Computed values

We ran r²SCAN on SrPtSi in P2₁3 and found that its net moment is 0.0 μB per atom.